Computed values

BiGeSbTe4 (space group R3m), neutral V_Bi, 28-atom simulation cell, with respect to the elemental phases; rev-vdW-DF2; defect formation energy: 1.95 eV
AgAl3Cu2 (space group P2/m), neutral V_Ag, 36-atom simulation cell, with respect to the elemental phases; WC (remark: doubtful: it includes the strain energy of another functional's geometry); defect formation energy: 0.78 eV
YCoGa5 (space group P4/mmm), neutral Co-on-Ga antisite (12-fold site), 28-atom cell, from the pure elements; PBE; defect formation energy: 0.76 eV
Pb2CdSn3Te6 (space group P4/mmm), neutral Te vacancy (next to 4 Cd and 2 Sn), 24-atom cell, from the pure elements; r2SCAN (remark: doubtful: it includes the strain energy of another functional's geometry); defect formation energy: 2.29 eV
GaIn2P2Sb (space group P3m1), neutral Sb_Ga (next to 1 P and 3 Sb), 36-atom simulation cell, with respect to the elemental phases; PBEsol; defect formation energy: 2.10 eV
InGaAl2O6 (space group R3), neutral Ga-on-Al antisite (site 2 of 2), 40-atom cell, from the pure elements; PBEsol; defect formation energy: 2.77 eV
aluminium sulfide (Al2S3) (space group Cc), neutral Cu_i, S-rich case, periodic cell with 30 atoms; PBE+D3(BJ) (remark: doubtful: it includes the strain energy of another functional's geometry); defect formation energy: 1.89 eV
C2Hf3N3Zr2 (space group Cm), neutral V_Hf (site 3 of 3), 30-atom simulation cell, with respect to the elemental phases; PET-OMat-S (machine-learned potential); defect formation energy: 4.17 eV
GaAlO3 (space group R-3), neutral Al-on-Ga antisite, 40-atom cell, from the pure elements; MS2 (remark: doubtful: it includes the strain energy of another functional's geometry); defect formation energy: -2.97 eV
AsMnNa (space group P4/nmm), neutral V_Na, 24-atom simulation cell, with respect to the elemental phases; MACE-MPA-0 (machine-learned potential); defect formation energy: 0.79 eV
InGaPAs (space group R3m), neutral P vacancy, 28-atom cell, from the pure elements; SevenNet-0 (machine-learned potential); defect formation energy: 1.67 eV
ordered Ga0.875Al0.125As (space group Cm), neutral V_As (site 2 of 6), 32-atom simulation cell, with respect to the elemental phases; MACE-MPA-0 (machine-learned potential); defect formation energy: 2.71 eV
Cd2Hg3Te6Zn (space group P3m1), neutral Cd_Hg (site 2 of 3), 36-atom simulation cell, with respect to the elemental phases; r2SCAN (remark: doubtful); defect formation energy: -0.73 eV
ordered In0.75Ga0.25Se0.75S0.25 (space group P3m1), neutral V_S, 32-atom simulation cell, with respect to the elemental phases; r2SCAN (remark: doubtful: it includes the strain energy of another functional's geometry); defect formation energy: 2.70 eV
InAlO3 (space group P63/mmc), neutral In-on-Al antisite, 30-atom cell, from the pure elements; PBEsol; defect formation energy: 3.99 eV
ordered Cd0.5Zn0.5S0.75Se0.25 (space group P3m1), neutral Cd_Zn (site 3 of 4), 48-atom simulation cell, with respect to the elemental phases; PBE+D3 (remark: doubtful: it includes the strain energy of another functional's geometry); defect formation energy: 0.25 eV